[r2SCAN meta-GGA] InGaZnO4 in the amorphous phase, O atom (bonded to 2 In and 1 Ga; 2.78 Å from the defect) at interstitial H (charge -1; as H on metal; nearest metals Ga at 1.6 Å, In at 2.1 Å, In at 2.7 Å, Zn at 3.3 Å and In at 3.4 Å) (remark: not checked against measurements; a learned potential made the glass; usually not the lowest form at this charge; without the cell's charged background, about 0.2 eV higher per unit of positive charge; with the core hole its sign may differ): initial-state ΔBE(O 1s) vs. the O mean in the defect-free film = -0.14 eV, O 1s binding energy shift without final-state effects, relative to the same atom in the absence of the defect = 0.02 eV
[r²SCAN+rVV10] organosilicate glass (SiCOH) with two methyl groups to three Si (modelled as Si27C18O45H54), one Kr atom, at one cell's lowest site, centred 2.77 Å from the nearest atom of the undisturbed glass, closest contact Kr to H 2.90 Å (remark: not checked against measurements; the glass is a bond-switching model): ΔE_sol (free gas → dissolved state, negative if exothermic) = -0.27 eV, vibrational zero-point contribution to the solution energy E_sol = 0.01 eV
[HSE06 ΔSCF on r²SCAN geometries] c-indium sesquioxide, carbon–gallium complex (C_O–Ga_In), charge +2, on the In site with 6 O at 2.13 to 2.23 Å, atom: Ga with 3 O at 1.87 to 1.89 Å and 1 C at 1.90 Å, part of the defect (remark: such values missed their lab check, which had only other elements; less sure, as charge may have moved towards the hole): Ga 2p core-level shift with respect to Ga_In in the 0 charge state = 0.60 eV
[HSE06-D3(BJ)//r²SCAN+rVV10] amorphous SiO2 with a surface OH concentration of 4.1 × 10¹⁴ cm⁻², etch step (*O)SiF3 + HCl(g) → *OH + SiClF3(g) (HCl breaking the last Si-O back bond; once the site has reacted with 2 HF), starting geometry around one Si atom: Si-F bonds of 1.56, 1.57 and 1.57 Å, Si-O bond of 1.60 Å, in a cell of 1.45 nm² (remark: not checked against measurements; one patch of a glass that a learned potential made; one site of one small amorphous model; the surface is metastable, as it has a lower form): E_ads of the reactant prior to reaction (more negative = stronger binding) = -0.40 eV, net reaction energy including product desorption, relative to the separated reactants = 0.48 eV, overall reaction energy at the most favorable site found, separated reactants to separated products = 0.33 eV, energy of the adsorbed products relative to the separated reactants, before desorption = 0.08 eV